First-principles data

According to PBEsol0+SOC, PtS (P42/mmc) (-0.5% uniaxial strain along [100]) has an energy relative to the unstrained cell of 0.235 meV/atom and a uniaxial stress, positive in tension of -0.850 GPa.

At the HSE level, antifluorite dimagnesium germanide (Fm-3m) (remark: without LO-TO splitting) shows a highest zone-center phonon frequency of 259 cm-1.

At the GGA-PBEsol level, AlAsGa₄N₄ (I-4m2) (20 GPa) shows a density of states within about 0.2 eV of the Fermi level of 0.085 states/eV per atom.

According to HSE, Ti2WNi (P4/mmm) has a lowest optical phonon at the zone centre (negative if imaginary) of 148.3 cm⁻¹.